Computed values

Formula, Symmetry, Method, Result, experiment
monoclinic BAlSb₂, Cm, PBEsol, crystal density 6.084 g/cm³; mean nearest-neighbor separation 2.285 angstrom; unit cell dimension a 5.921 angstrom; cell length b 5.051 angstrom; c-axis length 5.538 angstrom; conventional-cell β 112.0 deg, -
orthorhombic Lu-Pb compound Lu₃Pb₇, Cmmm, PBEsol, crystal density 12.22 g/cm³; mean nearest-neighbor separation 3.193 angstrom; unit cell dimension a 4.516 angstrom; cell length b 26.34 angstrom; c-axis length 4.514 angstrom; avg. NN distance at the Lu site (12 neighbors) 3.379 angstrom, -
trigonal Ca-Hf-Rh compound Ca₃HfRh₈, P3m1, r2SCAN, crystal density 9.063 g/cm³; mean nearest-neighbor separation 2.744 angstrom; unit cell dimension a 5.245 angstrom; c-axis length 8.630 angstrom; avg. NN distance at the Ca site (16 neighbors) 3.122 angstrom, -
trigonal magnesium lead tin selenide MgPbSnSe₃, P3m1, r2SCAN, crystal density 6.288 g/cm³; mean nearest-neighbor separation 2.907 angstrom; unit cell dimension a 4.161 angstrom; c-axis length 10.34 angstrom; avg. NN distance at the Se site (6 neighbors) 2.961 angstrom, -
tetragonal Pd-Pt-Cu-Zn compound PdPtCu₄Zn₆, I4/mmm, r2SCAN, crystal density 10.10 g/cm³; mean nearest-neighbor separation 2.545 angstrom; avg. NN distance at the Pt site (14 neighbors) 2.778 angstrom, -
tetragonal manganese ruthenium gallium nitride Mn₂RuGaN, P4/mmm, r2SCAN, crystal density 7.866 g/cm³; mean nearest-neighbor separation 2.135 angstrom; unit cell dimension a 3.918 angstrom; c-axis length 4.053 angstrom; avg. NN distance at the Ru site (2 neighbors) 2.026 angstrom, -
monoclinic Re₃S₃Se₂Te, Cm, r2SCAN+D3(BJ), crystal density 8.702 g/cm³; mean nearest-neighbor separation 2.442 angstrom; unit cell dimension a 17.35 angstrom; cell length b 3.222 angstrom; c-axis length 6.655 angstrom; conventional-cell β 105.2 deg, -
cubic Zn₂NF, Fd-3m, r2SCAN, crystal density 6.199 g/cm³; mean nearest-neighbor separation 2.155 angstrom; unit cell dimension a 8.887 angstrom; avg. NN distance at the Zn site (6 neighbors) 2.233 angstrom, -
Ti2ZrO6, P-3m1, PBEsol, crystal density 5.375 g/cm³; mean nearest-neighbor separation 2.044 angstrom; unit cell dimension a 3.486 angstrom; c-axis length 8.304 angstrom; avg. NN distance at the Ti site (8 neighbors) 2.088 angstrom, "Ti2ZrO6 (srilankite, Pbcn): density 4.77 g/cm³"
Mg2Ni, Fm-3m, r2SCAN, crystal density 3.168 g/cm³; mean nearest-neighbor separation 2.633 angstrom; unit cell dimension a 6.082 angstrom; d_min(Ni–any atom) 2.633 angstrom, "Mg2Ni (Mg2Ni type, P6222): density 3.46 g/cm³"
rhombohedral strontium zirconium nickel antimonide SrZrNi₂Sb₂, R3m, r2SCAN, crystal density 6.717 g/cm³; mean nearest-neighbor separation 2.615 angstrom; unit cell dimension a 4.382 angstrom; c-axis length 24.07 angstrom; avg. NN distance at the Sr site (10 neighbors) 3.244 angstrom, -
Hf4Pt4InGaSb2, I-4, HSE06, crystal density 12.90 g/cm³; mean nearest-neighbor separation 2.693 angstrom; unit cell dimension a 6.274 angstrom; c-axis length 12.58 angstrom; avg. NN distance at the Ga site (4 neighbors) 2.690 angstrom, -